Simulation summary

compound, symmetry, case, functional, remark, result
monoclinic Ca5SrSe6, C2/m, -, v2-sregTM, -, calculated minimum direct band gap 2.905 eV
monoclinic AuCuS4Cl2, C2, -, r²SCAN+rVV10, doubtful: it includes the strain energy of another functional's geometry, heat of formation -0.31 eV/atom
Mg3Zn3Y4Mn2, I4/mmm, -, PET-OMat-S (machine-learned potential), -, heat of formation -0.03 eV/atom
monoclinic CuC4N2H4Cl2, C2/m, at a pressure of 1.5 GPa, HSE06+D3(BJ), -, maximum local spin moment 0.690 μ_B
trigonal SnGe2, P-3m1, +0.5% isotropic strain within the (0001) plane, HSE12, -, calculated band gap Eg 0.00 eV
trigonal ZnCoSr2O2Se2, P3m1, -, BLYP, not the ground state, net spin moment 0.38 Bohr magnetons per atom
Cs2HgGeSe4, I-42m, -1.2% uniaxial strain along [110], DFT-r2SCAN, -, lattice constant a 8.616 Å; length of lattice vector c 7.134 Å; mass per unit volume 5.362 g cm⁻³; mean distance to the closest neighbouring atom 2.728 Å; min. Hg–1NN distance 2.738 Å; maximum distance from Hg to its first-shell neighbors 2.740 Å
orthorhombic PtSiGe, Pmn21, -, HSE12, without LO-TO splitting, highest optical phonon frequency at Γ 406 cm⁻¹